Calculated properties

Mo3ReS8 (P-6m2), -1.2% biaxial strain in the (0001) plane | GFN1-xTB (tight binding) (remark: doubtful: it relaxed to a cell whose proportions differ from the given one's by over 8%) | mean density of states in a window of roughly ±0.4 eV centred on EF 0.215 states/eV per atom | energy difference ΔE with respect to the unstrained lattice 3.145 meV/atom | direction-averaged in-plane stress σip (positive for tension) -2.377 GPa
orthorhombic Nb3WO8 (Cmmm, orthorhombic) | r²SCAN+rVV10 | mean density of states in a window of roughly ±0.4 eV centred on EF 0.423 states/eV per atom